Computed values

[ωB97X-D3(BJ)] gaseous TiCl4⁻, doublet, anion of: titanium tetrachloride: zero-point energy = 0.127 eV, lowest harmonic wavenumber = 41 cm-1, highest harmonic wavenumber = 435 cm-1
[ωB97X-D3(BJ)] gaseous NCl2⁻, triplet, in loosely held pieces, anion of: nitrogen dichloride: zero-point energy = 0.077 eV
[ωB97X-D3(BJ)] gaseous ZnMe(vinyl), name: methyl(vinyl)zinc: zero-point energy = 2.100 eV
[ωB97X-D3(BJ)] gaseous ZnEt(OMe)⁻, doublet, anion of: ethyl(methoxo)zinc (remark: the ion is at best metastable): zero-point energy = 2.811 eV
[ωB97X-D3(BJ)] gaseous AlS, name: aluminium monosulfide: zero-point energy = 0.039 eV, harmonic wavenumber = 631 cm-1
[ωB97X-D3(BJ)] gaseous Zn(NCO)⁺, singlet, cation of: (isocyanato)zinc: zero-point energy = 0.353 eV
[ωB97X-D3(BJ)] gaseous Zr(O)H2⁺, doublet, rearranged, cation of: dihydridooxozirconium: zero-point energy = 0.486 eV
[ωB97X-D3(BJ)] gaseous Sn(NEtMe)4⁺, doublet, cation of: tetrakis(ethylmethylamido)tin: zero-point energy = 12.109 eV
[ωB97X-D3(BJ)] gaseous IrMeCl⁺, triplet, cation of: chloro(methyl)iridium: zero-point energy = 0.986 eV, lowest harmonic wavenumber = 108 cm-1, highest harmonic wavenumber = 3200 cm-1
[ωB97X-D3(BJ)] gaseous guan⁻, singlet, anion of: the neutral radical of the N,N'-diisopropyl-2-dimethylamidoguanidinato ligand: zero-point energy = 7.798 eV
[ωB97X-D3(BJ)] gaseous Si(O)MeCl⁺, doublet, cation of: chloro(methyl)oxosilicon: zero-point energy = 1.127 eV, lowest harmonic wavenumber = 73 cm-1, highest harmonic wavenumber = 3167 cm-1
[ωB97X-D3(BJ)] gaseous SiF3(SH)⁻, doublet, in loosely held pieces, anion of: trifluoro(sulfanyl)silane: zero-point energy = 0.336 eV, lowest harmonic wavenumber = 102 cm-1, highest harmonic wavenumber = 867 cm-1
[ωB97X-D3(BJ)] gaseous SiOBr, name: bromooxosilicon: zero-point energy = 0.114 eV
[ωB97X-D3(BJ)] gaseous Zr(NH2)2⁻, doublet, anion of: diamidozirconium: zero-point energy = 1.260 eV, lowest harmonic wavenumber = 109 cm-1, highest harmonic wavenumber = 3652 cm-1
[ωB97X-D3(BJ)] gaseous SbF5⁻, doublet, anion of: antimony pentafluoride: zero-point energy = 0.258 eV, lowest harmonic wavenumber = 116 cm-1, highest harmonic wavenumber = 634 cm-1
[ωB97X-D3(BJ)] gaseous AuMe(NH3), name: ammine(methyl)gold: zero-point energy = 2.036 eV
[ωB97X-D3(BJ)] gaseous TiF(NMe2)⁻, doublet, anion of: (dimethylamido)fluorotitanium: zero-point energy = 2.237 eV
[ωB97X-D3(BJ)] gaseous GaCl2I⁻, doublet, anion of: dichloroiodogallium: zero-point energy = 0.073 eV
[ωB97X-D3(BJ)] gaseous BCl2(OEt), name: dichloro(ethoxy)borane: zero-point energy = 2.147 eV
[ωB97X-D3(BJ)] gaseous Zr(NMe2)(OH), name: (dimethylamido)(hydroxo)zirconium (remark: a ground state's spin is unsure): zero-point energy = 2.569 eV
[ωB97X-D3(BJ)] gaseous Ta(NEt2)2⁺, singlet, rearranged, cation of: bis(diethylamido)tantalum (remark: a ground state's spin is unsure): zero-point energy = 7.619 eV
[ωB97X-D3(BJ)] gaseous ZnHBr⁺, doublet, cation of: bromohydridozinc: zero-point energy = 0.179 eV
[ωB97X-D3(BJ)] gaseous Si(NEtMe)(OMe)3, name: (ethylmethylamino)trimethoxysilane: zero-point energy = 6.582 eV
[ωB97X-D3(BJ)] gaseous AlCl2(NSi2H6), name: dichloro(disilylamido)aluminium: zero-point energy = 1.679 eV
[ωB97X-D3(BJ)] gaseous MoH(CO)4, name: tetracarbonylhydridomolybdenum: zero-point energy = 1.080 eV
[ωB97X-D3(BJ)] gaseous ZnCl2(OMe2)⁻, doublet, in loosely held pieces, anion of: dichloro(dimethyl ether)zinc: zero-point energy = 2.250 eV
[ωB97X-D3(BJ)] gaseous ZnMe(NC4H8), name: methyl(pyrrolidino)zinc: zero-point energy = 4.219 eV
[ωB97X-D3(BJ)] gaseous MoO2Br2, name: dibromodioxomolybdenum: zero-point energy = 0.241 eV, lowest harmonic wavenumber = 81 cm-1, highest harmonic wavenumber = 1109 cm-1
[ωB97X-D3(BJ)] gaseous CH2=CMeCOOMe⁻, doublet, anion of: methyl methacrylate (remark: the ion is at best metastable): zero-point energy = 3.248 eV
[ωB97X-D3(BJ)] gaseous YI2⁺, singlet, cation of: yttrium diiodide: zero-point energy = 0.037 eV
[ωB97X-D3(BJ)] gaseous VOBr⁺, doublet, cation of: bromooxovanadium: zero-point energy = 0.113 eV
[ωB97X-D3(BJ)] gaseous InEtCl, name: chloro(ethyl)indium: zero-point energy = 1.773 eV